Simulation summary

Formula, Functional, Remark, 0 K thermochemical limit for the reaction [eV]
capture of a free electron by vapor-phase TeH(NCO) with dissociation to TeH⁻ + NCO, CCSD(T)//ωB97X-D3(BJ), not checked against measurements, 0.42